Computed values

r2SCAN meta-GGA gives Ca4EuO(BO3)3 [Cm] a calculated energy gap of 0.61 eV.
r2SCAN+rVV10 gives orthorhombic Zn2SnSiN4 [Pna21] a calculated energy gap of 1.71 eV.
r2SCAN+rVV10 gives Zr3C2 [R-3m] a calculated energy gap of 0.00 eV.
HSE06 hybrid DFT gives triclinic H8Si9C4O15F6 [P1] a calculated energy gap of 5.48 eV.